Formula & Case & Theory & Remark & Ionization potential (IP) [eV] \\
\hline
ScGeBiTe4 & sheet, +1% biaxial strain in its plane & DFT-LDA & doubtful & 6.0 \\
PbFCl & ultrathin sheet & DFT-LDA & - & 7.3 \\
CdSn5O6 & sheet & r2SCAN meta-GGA & doubtful & 5.0 \\
GaInSSe & ultrathin sheet & HSE06@PBE & - & 5.9 \\
GeBiSbTe4 & ultrathin sheet & HSE06@PBE & - & 5.2 \\
Sb4SSeTe4 & sheet, +1% uniaxial strain along a shortest lattice vector & DFT (PBEsol) & doubtful & 4.9 \\
WMoO6 & sheet, +2% biaxial strain in its plane & r2SCAN meta-GGA & doubtful & 9.3 \\
Ti2ZrHfSe8 & ultrathin sheet & N12-SX & - & 5.6 \\
NbSe2Cl2 & sheet, -2% uniaxial strain in its plane, at right angles to a shortest lattice vector & DFT-LDA & - & 5.5 \\
stannous oxide & ultrathin sheet & HSE06 hybrid DFT & doubtful: this k-mesh is coarse for a metal & 6.1 \\
Sn2HfS6 & ultrathin sheet, +2.4% in-plane biaxial strain & HSE06@PBE & - & 7.4 \\
Sn2HfSe6 & ultrathin sheet & r²SCAN+rVV10 & - & 6.2 \\
SnZnSe2 & sheet & PBEsol+D3(BJ) & doubtful & 5.2 \\
BiSbTe3 & ultrathin sheet & DFT-LDA & - & 5.4 \\
yttrium(III) iodide & ultrathin sheet & HSE06 hybrid DFT & - & 6.4 \\
Ga4TeSeS2 & sheet, +1.5% uniaxial strain along a shortest lattice vector & DFT (PBEsol) & doubtful & 5.7 \\
GeSb2Se4 & ultrathin sheet & HSE06 hybrid DFT & doubtful & 5.0 \\
Sn2SSe & ultrathin sheet & WC & - & 4.3 \\
SnZrSSe3 & ultrathin sheet, uniaxial strain of +1% in the sheet plane, transverse to the shortest primitive vector & r2SCAN meta-GGA & - & 6.2 \\
MgSnSSe & ultrathin sheet, +2.25% in-plane biaxial strain & r2SCAN meta-GGA & doubtful & 6.0 \\
SnSeTe & ultrathin sheet, +3% in-plane biaxial strain & HSE06 hybrid DFT & - & 6.1 \\
GST-124 & ultrathin sheet, +2% uniaxial strain along the shortest lattice vector, other dimensions fixed & r2SCAN meta-GGA & doubtful & 5.2 \\
GeBiSbS4 & ultrathin sheet & r2SCAN meta-GGA & - & 5.7 \\
CrOCl & sheet, -0.5% uniaxial strain in its plane, at right angles to a shortest lattice vector & LAK & - & 6.7 \\